Ge3Si3N8 (Pm), neutral Si vacancy (site 1 of 3), 28-atom cell, from the pure elements; PBEsol; defect formation energy 11.67 eV
stishovite (silicon dioxide) (P4_2/mnm, tetragonal), neutral V_O, 24-atom cell, O-rich; MACE-MPA-0 (machine-learned potential); defect formation energy 7.53 eV
stannic oxide(010) (Pbca, orthorhombic), 4.8 Å film; r2SCAN; ionization energy 8.62 eV; vs measured: SnO2 (P42/mnm): ionisation energy 7.9 eV
RbLaS2 (R-3m, rhombohedral), neutral La_Rb, under -2% of biaxial strain in the (0001) plane, 28-atom cell; PBE; mean outward shift of the defect site's first shell of neighbours -0.280 Å; largest shift of a host atom 0.289 Å
Li2AlInSe4 (I-4); PBEsol; energy of formation -0.95 eV/atom
Lu2AlGaO6 (R3); PBEsol; bulk modulus 162 GPa
LiBSiO4 (I-4, tetragonal), neutral V_Si, 35-atom cell; PW91; net spin moment of the cell 4 μB; largest spin moment on one atom 0.822 μB
FeNiB2 (Pmc21), (010) surface, 7.8 Å film; r2SCAN (remark: doubtful: it includes the strain energy of another functional's geometry); surface energy 2.33 J/m2